First-principles data

Crystal, System, Method, Remark, "O 1s binding energy shift without final-state effects, relative to the O average in the defect-free film [eV]", Initial-state O 1s core-level shift (CLS) from the same atom's binding energy in the pristine structure [eV]
melt-quenched amorphous InGaZnO4 (quench rate 270 K/ps), "O atom (bonded to 1 In, 2 Ga and 1 Zn; 3.69 Å from the defect) at interstitial H (charge -1; as H on metal; nearest metals Ga at 1.6 Å, Ga at 2.0 Å, In at 2.6 Å, Zn at 3.5 Å and Zn at 3.5 Å)", r2SCAN, "not checked against measurements; a learned potential made the glass; usually not the lowest form at this charge; without the cell's charged background, about 0.2 eV higher per unit of positive charge; with the core hole its sign may differ", 0.10, -0.12